Calculated properties

Within DD-PBE0 on HSE06 geometries, the Ga_Al–Y_Al pair in AlN (aluminum nitride) (charge +1, spin 1/2, about C1 symmetry, nucleus: Al with 4 N at 1.85 to 1.95 Å, 1.95 Å from the atom with the most spin) (remark: the isotropic part lacks core polarization) is found to have an isotropic component of the aluminum-27 hyperfine interaction of -20.7 MHz and a ²⁷Al dipolar hyperfine coupling b (A_∥ = a_iso + 2b) of 0.91 MHz.